r²SCAN predicts that intermetallic Y₆CoRh₅ in Cmmm, orthorhombic has a mean Bader basin volume (Y) of 14.7 Å³, a mean Bader basin volume (Co) of 21.4 Å³ and a mean Bader basin volume (Rh) of 25.8 Å³. r²SCAN predicts that full-Heusler MnRh₂Sb in Fm-3m, cubic has a mean Bader basin volume (Rh) of 17.1 Å³, a mean Bader basin volume (Mn) of 10.7 Å³ and a mean Bader basin volume (Sb) of 17.1 Å³.